{"formula": "orthorhombic nickel monosilicide", "sg": "#59", "xc": "PBEsol+DMFT", "largest screened d-shell local moment in the paramagnetic phase [μ_B]": 0.028, "largest equal-time local magnetic moment of any d shell [μ_B]": 0.967, "ratio of the quasiparticle effective mass to the band mass": 1.111}
{"formula": "tetragonal BeCu₂SiS₄", "sg": "#121", "case": "ε_biax = +1% in the (100) plane", "xc": "DFT-PBEsol", "theoretical minimum direct band gap [eV]": 1.504}
{"formula": "tetragonal intermetallic V₂Co₃", "sg": "#139", "xc": "DFT-PBEsol", "formation enthalpy [eV per atom]": -0.12}
{"formula": "β-WB", "sg": "Cmcm", "case": "+2.4% uniaxial strain along [010]", "xc": "DFT-HSE06", "density of states N(E) averaged over approximately EF ± 0.2 eV [states/eV per atom]": 0.342, "Fermi-surface average of vF [10⁵ m/s]": 7.721, "energy relative to the unstrained structure [meV atom⁻¹]": 6.484, "uniaxial tensile stress (negative in compression) [GPa]": 8.141}